Simulation summary

At the DFT-r2SCAN level, LaRh2Zn4 in P42/mnm shows a formation energy of -0.54 eV/atom. According to DFT-r2SCAN, Cd₃₁WSe₃₂ in Pm3̄m has a formation energy of -0.63 eV/atom. According to HSEsol, Y₇In₈AlTe₁₆ in R3̄m has a formation energy of -1.02 eV/atom. According to HSEsol, Sr₃Ga₂O₆ in R3c has a formation energy of -2.57 eV/atom. At the DFT-r2SCAN level, Li₂BrCl in R3̄m shows a formation energy of -1.89 eV/atom. According to r2SCAN+rVV10, Ac₂PtTe in P6₃/mmc has a formation energy of -1.51 eV/atom. At the DFT-r2SCAN level, Hf₅MnZn₄ in P4/mmm shows a formation energy of -0.21 eV/atom. According to DFT-r2SCAN, YTi₂Fe₉ in R3̄m has a formation energy of -0.11 eV/atom. At the DFT-r2SCAN level, high-pressure clinoenstatite (MgSiO₃) shows a formation energy of -3.06 eV/atom. When MgSiO3 (I) is measured, the formation enthalpy is -3.2107 eV/atom (298.15 K, HF solution calorimetry). According to r2SCAN+rVV10, ScAu₂In in Fm3̄m has a formation energy of -0.69 eV/atom. According to r2SCAN+rVV10, Ca₅Nb₄O₁₅ in P3̄m1 has a formation energy of -3.17 eV/atom. At the DFT-HSE06 level, La₂ZnSnO₆ in P2₁/c shows a formation energy of -2.61 eV/atom. At the r2SCAN+rVV10 level, Bi₄O₇ in P1̄ shows a formation energy of -1.26 eV/atom. At the r2SCAN+rVV10 level, CH3ON5 in Cc shows a formation energy of 0.00 eV/atom. At the DFT-r2SCAN level, LaNi5Si3 in Cmcm shows a formation energy of -0.70 eV/atom. According to DFT-r2SCAN, MoMn₂P₁₂ in C2/c has a formation energy of -0.34 eV/atom. At the r2SCANh level, PbCu16Zn7Si8S32 in Cm shows a formation energy of -0.70 eV/atom. According to DFT-r2SCAN, Cs2FeO4 in Pnma has a formation energy of -1.58 eV/atom. According to DFT-r2SCAN, TaNb₄Ni₄P₄ in I4/m has a formation energy of -0.92 eV/atom. At the DFT-r2SCAN level, ScFeSi in Pnma (spin-restricted) shows a formation energy of -0.52 eV/atom. At the DFT-r2SCAN level, MgB12 in Fm-3m shows a formation energy of -0.01 eV/atom. In experiments on MgB12 (phase not stated), the formation enthalpy is -221.8 kJ/mol (298 K). At the rev-vdW-DF2 level, nevskite (BiSe) shows a formation energy of -0.32 eV/atom. When BiSe (P-3m1) is measured, the formation enthalpy is -48.1 kJ/mol (298.15 K, direct synthesis calorimetry). According to DFT-r2SCAN, Ta3Nb2Ge4 in P21/c has a formation energy of -0.35 eV/atom. At the DFT-r2SCAN level, Sc4ZrV23Ge24 in C2 shows a formation energy of -0.46 eV/atom. According to DFT-r2SCAN, La₂₇Pt₁₇Cu in P1 has a formation energy of -1.00 eV/atom. According to DFT-r2SCAN, LiCu₂P₂ in I4/mmm has a formation energy of -0.39 eV/atom. According to DFT-r2SCAN, Li₂MgGeO₄ in Pc has a formation energy of -2.36 eV/atom. At the optB86b-vdW level, InSbS4 in P2/m shows a formation energy of -0.30 eV/atom. At the DFT-r2SCAN level, SrEuO2 in R-3m shows a formation energy of -2.98 eV/atom. At the DFT-PBEsol level, Mg₂Al₇ in P3̄1m shows a formation energy of 0.02 eV/atom. At the r2SCAN+rVV10 level, Zn5Se4S in R3m shows a formation energy of -0.85 eV/atom. At the r2SCANh level, Cd8Ga8P8OS7 in P1 shows a formation energy of -0.69 eV/atom.